Simulation summary

Task: estimate the r²SCAN (Freysoldt) result for a 4-fold vacancy next to a single Mg atom in polar HfO₂ (Δμ(O) = −3 eV).
Answer: first-electron thermal trap depth below the CBM 1.71 eV, vertical trap depth of the first electron 2.83 eV, effective correlation energy U_eff 0.350 eV and binding energy Eb 1.21 eV